[SevenNet-0 (machine-learned potential)] Sr2IrO3 in Immm: E_f = -1.97 eV per atom
[r2SCAN+rVV10] Mg4Rh3Cu in I4/mmm, (100) surface, 8.7 Å film: computed bandgap energy = 0.00 eV
[r2SCAN+SOC] YZr4Ru5 (110) surface in P4/mmm, t_film = 9.2 Å: density of states within about 0.2 eV of the Fermi energy = 0.853 states/eV per atom
[MS1] Nb2Zn3Ga in R-3m, Sc(Nb), 1/8 substitution (remark: doubtful: it includes the strain energy of another functional's geometry): substitutional energy = -0.12 eV
[PBEsol] ScPtCu in I4mm, (100) surface, 5.0 Å film: work function = 3.89 eV
[PBEsol+SOC] CsEuS2 (11-20) surface in R-3m, t_film = 4.1 Å: surface energy = 0.45 J m⁻²
[HSE06] Sn7Ge9 in P1, Sb substituting for Ge (site 9 of 9), 1 in 18 (remark: doubtful: the cell isn't fully relaxed): computed gap between the highest occupied and lowest unoccupied levels = 0.000 eV
[BEEF-vdW] TiAu2Zn2 (001) surface in Cmcm, t_film = 8.6 Å: density of states within about 0.2 eV of the Fermi energy = 0.708 states/eV per atom
[HSE06] Ba2Au4ZnGa3 in C222, Pb substituting for Ga (4-fold site), 1 in 9: substitutional energy = 0.16 eV
[HSEsol] Fe2PdNi (100) surface in I4/mmm, t_film = 9.0 Å (remark: doubtful: the cells may be in different spin or electronic states, so their differences needn't come from the stated change): density of states within about 0.2 eV of the Fermi energy = 0.315 states/eV per atom, near-EF spin polarization = -30.83 %
[AM05] ScGeO in P4/nmm: density of states within about 0.4 eV of the Fermi energy = 0.196 states/eV per atom
[HSE06] ScTiTaO6 in P42nm, (100) surface, 9.4 Å film: computed direct gap Eg,dir = 4.426 eV
[r2SCAN+D3(BJ)] Sr5Se4Te (001) surface in I4/m, t_film = 12.6 Å: ionization potential (IP) = 4.73 eV
[r²SCAN] Yb3Pd4 in R-3: cell length c = 5.722 Å
[r²SCAN] Hf2ZrNi4Sb4 in I-42m, neutral Ni vacancy, 33-atom cell: average outward breathing displacement of the defect's nearest neighbours = -0.034 Å, greatest distance moved by any host atom = 0.149 Å
[PBEsol+DMFT] zinc telluride in F-43m, vanadium atom occupying a Zn lattice site, 12.5% V-doped: largest lasting magnetic moment of any d shell in the paramagnetic regime = 2.986 μB, largest instantaneous d-electron local moment = 3.136 μB
[MS0] BaNi2Ga2 in I4/mmm: density of states within about 0.2 eV of the Fermi energy = 0.611 states/eV per atom
[r²SCAN] PrTeCl in P4/nmm: E_f = -2.29 eV per atom
[TM] Pb3GeO8 in P2: E_mix (ref. PbO2 and GeO2, both Pbcn) = 38.36 meV/atom
[PET-OMat-S (machine-learned potential)] Sr8ZnAg in Cmmm: transverse sound velocity vt of the polycrystalline aggregate = 1.588 km/s, Debye characteristic temperature from elastic data = 148.2 K
[PBEsol] tetragonal barium dioxide (100) surface in I4/mmm, t_film = 3.8 Å: ionization potential (IP) = 4.11 eV
[LDA] Sn3Ge4Te7 in Cm, Pb(Sn) (site 3 of 3), 1/12 substitution (remark: doubtful: the cells may differ in a second way, such as a distortion that only some of them made, so their differences needn't come from the stated change): computed maximum gap around the Fermi energy = 0.312 eV, computed gap between the highest occupied and lowest unoccupied levels = 0.312 eV
[HSE06] Sr2Ag6In in P-3m1: bulk elastic modulus = 49 GPa
[r²SCAN] Ti2Ni in Cmcm: E_f = -0.29 eV per atom; vs experiment: Ti2Ni (Fd-3m): formation enthalpy = -20 kcal/mol (298 K)